Benchmark for Hg2Cd (I4/mmm)

Lattice constant a: expt.: 3.965 Å (C11b) | calculated: GGA-PBE 3.137 Å; GGA-PBEsol 3.932 Å
Lattice constant c: expt.: 8.607 Å (MoSi2 type) | calculated: GGA-PBE 15.07 Å